{"compound": "amorphous In-Ga-Zn oxide (In:Ga:Zn = 3:1:1)", "system": "In atom (with a share of the trapped electrons; neighbours O at 2.17, 2.18 and 2.19 Å; nearest metal Zn at 3.01 Å; 1.89 Å from the defect) at an O vacancy with one H 2.7 Å away (charge -1; as H on metal; the missing O was bonded to 4 In; the metals nearest to the vacant site are In at 1.9 Å, In at 2.3 Å, In at 2.6 Å, In at 2.7 Å and In at 2.8 Å)", "method": "r2SCAN", "remark": "not checked against measurements; a learned potential made the glass; it may ionize in a larger cell; metals trap two of the electrons, and in HSE06 such forms are almost never as stable as charge +1; without the cell's charged background, about 0.2 eV higher per unit of positive charge; with the core hole its sign may differ", "initial-state In 1s binding-energy shift (relative to its element's mean in the defect-free film) [eV]": 0.05, "initial-state In 1s binding-energy shift (relative to the same atom without the defect) [eV]": -0.03}
{"compound": "indium gallium oxide (amorphous, 2 In per 1 Ga)", "system": "In atom (bonded to 5 O and 1 H; to 6 O without the defect; 2.05 Å from the defect) at interstitial H (charge -1; as H on metal; nearest metals In at 1.8 Å, In at 2.0 Å, In at 2.1 Å, Ga at 3.2 Å and In at 3.5 Å)", "method": "r2SCAN", "remark": "not checked against measurements; a learned potential made the glass; usually not the lowest form at this charge; without the cell's charged background, about 0.2 eV higher per unit of positive charge; with the core hole its sign may differ", "initial-state In 1s binding-energy shift (relative to its element's mean in the defect-free film) [eV]": -0.27, "initial-state In 1s binding-energy shift (relative to the same atom without the defect) [eV]": -0.02}
{"compound": "indium zinc oxide (amorphous, 5 In per 1 Zn)", "system": "In atom (bonded to 5 O and 1 H; to 6 O without the defect; 2.32 Å from the defect) at an O vacancy holding two H (charge 0; as two H on metals; the missing O was bonded to 3 In; nearest metals In at 2.0 Å, In at 2.3 Å, In at 2.5 Å, Zn at 2.9 Å and In at 3.4 Å)", "method": "r2SCAN", "remark": "not checked against measurements; a learned potential made the glass; with the core hole its sign may differ", "initial-state In 1s binding-energy shift (relative to its element's mean in the defect-free film) [eV]": -0.05, "initial-state In 1s binding-energy shift (relative to the same atom without the defect) [eV]": 0.50}
{"compound": "amorphous 2:1:1 indium-gallium-zinc oxide", "system": "In atom (bonded to 7 O; 3.19 Å from the defect) at interstitial H (charge -1; as H on metal; nearest metals In at 1.8 Å, In at 2.1 Å, In at 2.8 Å, Ga at 3.1 Å and In at 3.2 Å)", "method": "r2SCAN", "remark": "not checked against measurements; a learned potential made the glass; usually not the lowest form at this charge; without the cell's charged background, about 0.2 eV higher per unit of positive charge; with the core hole its sign may differ", "initial-state In 1s binding-energy shift (relative to its element's mean in the defect-free film) [eV]": 0.17, "initial-state In 1s binding-energy shift (relative to the same atom without the defect) [eV]": 0.03}